DFT results

At the PBE0-D3(BJ) level, the gas-phase reaction GaH2(NEtMe) → GaH + HNEtMe (remark: not checked against measurements) shows an activation enthalpy at 298 K (one step) of 237.3 kJ/mol and an activation entropy at 298 K and 1 bar (one step) of 0 J/(mol K).

At the PBE0-D3(BJ)//ωB97M-V level, the gas-phase reaction Sc(iPr-amd)3 + H2O → Sc(OH)(iPr-amd)2 + HiPr-amd (iPr-amd: N,N'-diisopropylacetamidinato) (remark: not checked against measurements; the saddle lies below the separated products; the reactants first form a complex; the barrier from the reactants' complex may be much higher) shows an activation enthalpy at 298 K (one step, from separated reactants) of -15.8 kJ/mol.

According to PW6B95-D3(BJ)//ωB97X-D3(BJ), the gas-phase oxygen transfer MoCl4 + N2O → MoOCl4 + N2 (remark: the same calculation in ωB97M-V missed its lab check on activation energies) has an activation enthalpy at 298 K (from separated reactants, triplet path) of 139.1 kJ/mol.

According to r2SCAN-D4//ωB97X-D3(BJ), the reaction of TiBr4 with Si2Cl6 to form Ti(SiCl3)Br3 and SiBrCl3 in the gas phase (remark: not checked against measurements) has an activation enthalpy at 298 K (from separated reactants, singlet path) of 230.6 kJ/mol.

At the CCSD(T)//PBE0-D3(BJ) level, the gas-phase reaction SeHEt → SeH2 + C2H4 (remark: not checked against measurements) shows an activation enthalpy at 298 K (one step) of 251.0 kJ/mol.

According to PW6B95-D3(BJ)//ωB97X-D3(BJ), the gas-phase reaction HfCl4 + HOSiH2OSiH2OH → Hf(OSiH2OSiH2OH)Cl3 + HCl (path: direct proton transfer from the second OH; second reactant: a molecular model of a pair of neighbouring silanols; surface modeled: silica) (remark: not checked against measurements; the saddle lies below the separated products) has an activation enthalpy at 298 K (from separated reactants, singlet path) of -64.2 kJ/mol.

According to r2SCAN-D4//PBE0-D3(BJ), the gas-phase reaction BMe2(NEt2) → BMe2(NHEt) + C2H4 (remark: not checked against measurements) has an activation enthalpy at 298 K (one step) of 330.4 kJ/mol.

According to PBE0-D3(BJ), the gas-phase reaction Zr(NMe2)3(OiPr) → Zr(NMe2)3(OH) + propene (remark: not checked against measurements) has an activation enthalpy at 298 K (one step) of 262.9 kJ/mol and an activation entropy at 298 K and 1 bar (one step) of -2 J/(mol K).

According to PW6B95-D3(BJ)//ωB97X-D3(BJ), the gas-phase abstraction Ni(tmeda)Cl2 + CH3 → Ni(CH3N(CH2)CH2CH2N(CH3)CH3)Cl2 + CH4 (tmeda: tetramethylethylenediamine) (remark: the same calculation in ωB97M-V missed its lab check on activation energies; spin-contaminated) has an activation enthalpy at 298 K (from separated reactants, doublet path) of 91.0 kJ/mol.

At the r2SCAN-D4//ωB97X-D3(BJ) level, the gas-phase ligand exchange PtCl2(CO)2 + SiH(CH3)3 → PtHCl(CO)2 + SiCl(CH3)3 (remark: not checked against measurements; a far lower saddle may exist) shows an activation enthalpy at 298 K (from separated reactants, singlet path) of 88.6 kJ/mol.

According to ωB97M(2)//PBE0-D3(BJ), the gas-phase reaction SiMe3(NC4H8) + HF → SiMe3F + pyrrolidine (NC4H8: pyrrolidino) (remark: not checked against measurements; the barrier from the reactants' complex may be much higher) has an activation enthalpy at 298 K (one step, from separated reactants) of 9.5 kJ/mol.

At the PBE0-D3(BJ) level, the gas-phase reaction AsH2(NiPr2) → AsH2(NHiPr) + propene (remark: not checked against measurements) shows an activation enthalpy at 298 K (one step) of 256.3 kJ/mol and an activation entropy at 298 K and 1 bar (one step) of -2 J/(mol K).

According to PBE0-D3(BJ), the gas-phase reaction ReF6 + H2O → ReF5(OH) + HF (remark: not checked against measurements; spin-orbit coupling is treated only roughly; the barrier from the reactants' complex may be much higher) has an activation enthalpy at 298 K (one step, from separated reactants) of 62.5 kJ/mol and an activation entropy at 298 K and 1 bar (one step, from separated reactants) of -146 J/(mol K).

According to ωB97M(2)//PBE0-D3(BJ), the gas-phase reaction As(NHMe)3 → AsH(NHMe)2 + HN=CH2 (remark: not checked against measurements) has an activation enthalpy at 298 K (one step) of 226.3 kJ/mol.

According to r2SCAN+rVV10//PBE0-D3(BJ), the gas-phase reaction Zr(N(CH3)2)4 → Zr(CH3NCH2)(N(CH3)2)2 + HN(CH3)2 (remark: the same calculation in ωB97M-V missed its lab check on main-group barriers; the saddle lies below the separated products) has an activation enthalpy at 298 K (one step) of 135.2 kJ/mol.

At the r2SCAN-D4//PBE0-D3(BJ) level, the gas-phase reaction In(tBu)Cl2 → InHCl2 + Me2C=CH2 (remark: not checked against measurements) shows an activation enthalpy at 298 K (one step) of 201.3 kJ/mol.